PBEsol gives a barium-on-lanthanum substitution in La3Pd4 [R-3, rhombohedral] (1 out of 12) an average DOS within approximately ±0.4 eV of the Fermi level of 0.561 states/eV per atom.

PBEsol gives a neutral Pd interstitial in CaPd2Au10 [P-1] (26-atom cell) an average DOS within approximately ±0.4 eV of the Fermi level of 0.351 states/eV per atom.

PBEsol predicts that W2Mo4C5Si [P3m1, trigonal] has an average DOS within approximately ±0.4 eV of the Fermi level of 0.348 states/eV per atom, a Voigt–Reuss–Hill shear modulus of 213.0 GPa, a Young's modulus E in the Hill approximation of 529.3 GPa, a c11 of 562.9 GPa, a c12 of 223.2 GPa and a c13 of 203.7 GPa.

PBEsol predicts that La6CoRhC8 [P-1, triclinic] has an average DOS within approximately ±0.4 eV of the Fermi level of 0.342 states/eV per atom and an energy of mixing ΔE_mix (reference states: La3CoC4 and La3RhC4, both in space group C2/m) of 3.818 meV per atom.